With r²SCAN with spin-orbit coupling, we obtain for Pd3S6Sc2 [Im-3m, cubic] a VB-edge spin splitting Δv from r2SCAN of 0.000 meV, a r2SCAN k-linear spin-splitting coefficient at the VBM of 0.00 eV Å, a proportion of Rashba-type spin texture at the VB edge calculated with r²SCAN of 0.00 %, a r²SCAN spin-splitting energy ΔE at the CBM of 0.000 meV and a CBM k-linear spin-splitting strength (r2SCAN+SOC) of 0.00 eV Å.